{"formula": "gaseous Sn3(Me)6S3 in the saturated vapor over solid Sn3(Me)6S3", "case": "molecular crystal, space group P21/c, 8 formula units per primitive cell", "xc": "r2SCAN-D4//rev-vdW-DF2", "remark": "the same calculation in rev-vdW-DF2 missed its lab check on differences between like compounds; melting and decomposition are ignored; this method overstates metal-organics' vapor pressures, on average over tenfold", "amount fraction at the temperature at which the equilibrium vapour pressure is 1 Torr": 1}
{"formula": "gaseous VF5 in the saturated vapor over solid VF5", "case": "chain structure, space group Pnma, 8 formula units per primitive cell", "xc": "PBE0-D4//rev-vdW-DF2", "remark": "the same calculation in rev-vdW-DF2 missed its lab check on differences between like compounds; melting and decomposition are ignored", "amount fraction at the temperature at which the equilibrium vapour pressure is 1 Torr": 1}
{"formula": "gaseous AlC7H16N in the saturated vapor over solid Al2(C5H10N)2(Me)4 (C5H10N has SMILES [NH-]C1CCCC1)", "case": "molecular crystal, space group P41212, 4 formula units per primitive cell", "xc": "r2SCAN+rVV10//rev-vdW-DF2", "remark": "the same calculation in rev-vdW-DF2 missed its lab check on differences between like compounds; melting and decomposition are ignored", "amount fraction at the temperature at which the equilibrium vapour pressure is 1 Torr": 1e-08}
{"formula": "gaseous AlC3Cl2H9OSi in the saturated vapor over solid Al2(OSiMe3)2Cl4", "case": "molecular crystal, space group P21/c, 2 formula units per primitive cell", "xc": "r2SCAN-D4//rev-vdW-DF2", "remark": "the same calculation in rev-vdW-DF2 missed its lab check on differences between like compounds; melting and decomposition are ignored; this method overstates metal-organics' vapor pressures, on average over tenfold", "amount fraction at the temperature at which the equilibrium vapour pressure is 1 Torr": 1.2e-16}
{"formula": "gaseous Ho2C30H54O12 in the saturated vapor over solid Ho(O2CtBu)3", "case": "chain structure, space group P63/m, an ordered model of a disordered crystal", "xc": "r2SCAN-D4//rev-vdW-DF2", "remark": "the same calculation in rev-vdW-DF2 missed its lab check on differences between like compounds; melting and decomposition are ignored; this method overstates metal-organics' vapor pressures, on average over tenfold; the volume may be wrong, to judge by measurements; a very soft mode may overstate the entropy and pressure", "amount fraction at the temperature at which the equilibrium vapour pressure is 1 Torr": 0.16}
{"formula": "gaseous Ti2(thd)2(OiPr)6 in the saturated vapor over solid Ti2(thd)2(OiPr)6", "case": "molecular crystal, space group P-1, 1 formula unit per primitive cell, hypothetical packing copied from the Hf analogue, an ordered model of a disordered crystal", "xc": "PBE0-D4//rev-vdW-DF2", "remark": "the same calculation in rev-vdW-DF2 missed its lab check on differences between like compounds; melting and decomposition are ignored; this method overstates metal-organics' vapor pressures, on average over tenfold; a very soft mode may overstate the entropy and pressure", "amount fraction at the temperature at which the equilibrium vapour pressure is 1 Torr": 1e-05}
{"formula": "gaseous Fe2(StBu)2(NO)4 in the saturated vapor over solid Fe2(StBu)2(NO)4", "case": "molecular crystal, space group C2/m, 1 formula unit per primitive cell", "xc": "rev-vdW-DF2", "remark": "this method missed its lab check on differences between like compounds; melting and decomposition are ignored; this method overstates metal-organics' vapor pressures, on average over tenfold; this functional's sublimation energies depend on the pseudopotentials", "amount fraction at the temperature at which the equilibrium vapour pressure is 1 Torr": 1}